compound & space group & functional & remark & share of the crystal's semilocal gap that the face keeps [%] \\
\hline
ordered Ge$_{0.0625}$Si$_{0.9375}$ & P1, no. 1 & derived from a search for surface states (r²SCAN) & may differ on a face or cut of like energy & 0.00 \\